Within AM05, TiHfCN in P4/mmm (remark: doubtful: it includes the strain energy of another functional's geometry) is found to have an enthalpy of formation of -1.40 eV per atom.

In5P2Sb3 in I-4m2 was studied in GGA-PBE, where its enthalpy of formation equals -0.12 eV per atom.

Within PBE+U, hexagonal Gd₃Ho₂Sn₃ in P6₃/mcm, hexagonal is found to have an enthalpy of formation of -0.71 eV per atom.

Within PBE+D3(BJ), monoclinic PtS₂Se₂Sn in P2/m, monoclinic is found to have an enthalpy of formation of -0.45 eV per atom.

rhombohedral C₂SiZr in R3m, rhombohedral was studied in GGA-PBE, where its enthalpy of formation equals -0.01 eV per atom.

Within DFT-LDA, monoclinic InN₈Sc₇ in C2/m, monoclinic (remark: doubtful: it includes the strain energy of another functional's geometry) is found to have an enthalpy of formation of -2.07 eV per atom.

trigonal NbS₂Se₂Sn in P3m1, trigonal was studied in rev-vdW-DF2, where its enthalpy of formation equals -0.66 eV per atom.

Within MACE-MPA-0 (machine-learned potential), Th2Zn17 in R-3m is found to have an enthalpy of formation of -0.22 eV per atom.

triclinic B₄Nb₂ScV in P1, triclinic (P1-ordered, unlike-pair fraction 50%) was studied in SevenNet-0 (machine-learned potential), where its enthalpy of formation equals -0.73 eV per atom.

Within GGA-PBEsol, rhombohedral AlGaIn₂O₆ in R3, rhombohedral (remark: doubtful: it includes the strain energy of another functional's geometry) is found to have an enthalpy of formation of -2.07 eV per atom.

MgAu2PbSn2 in R3m was studied in RPBE (remark: doubtful: it includes the strain energy of another functional's geometry), where its enthalpy of formation equals -0.22 eV per atom.

K2MgO2 in Immm was studied in SCAN, where its enthalpy of formation equals -1.76 eV per atom.

Within GGA-PBEsol, monoclinic Al₂O₈TaV in P2, monoclinic is found to have an enthalpy of formation of -2.84 eV per atom.

Co3ZnC in Pm-3m was studied in GGA-PBEsol, where its enthalpy of formation equals -0.07 eV per atom.

orthorhombic Cd₃Mg₅S₈ in Cmm2, orthorhombic was studied in GGA-PBEsol, where its enthalpy of formation equals -1.11 eV per atom.

pyrite-type PdSe₂ was studied in AM05 (remark: doubtful: it includes the strain energy of another functional's geometry), where its enthalpy of formation equals -0.27 eV per atom.

orthorhombic Ca₂O₄Sn in Pbam, orthorhombic was studied in SCAN (remark: doubtful: it includes the strain energy of another functional's geometry), where its enthalpy of formation equals -2.78 eV per atom.

Within PBE+D3(BJ), BiSbS3 in R3m is found to have an enthalpy of formation of -0.41 eV per atom.

Within r²SCAN, MoFeB2 in I41md (remark: doubtful: it includes the strain energy of another functional's geometry) is found to have an enthalpy of formation of -0.34 eV per atom.

trigonal PbSSeSn in P3m1, trigonal was studied in GGA-PBE, where its enthalpy of formation equals -0.43 eV per atom.

Within MACE-MPA-0 (machine-learned potential), WC-type CCr is found to have an enthalpy of formation of 0.05 eV per atom.

Within PBE+U, trigonal Fe₂ILiO₆ in P-31m, trigonal is found to have an enthalpy of formation of -1.31 eV per atom.

trigonal Au₂CoIn₃ in P3m1, trigonal was studied in GGA-PBEsol, where its enthalpy of formation equals 0.15 eV per atom.

monoclinic MnO₇P₂Pd in C2/c, monoclinic was studied in PBE+U, where its enthalpy of formation equals -2.26 eV per atom.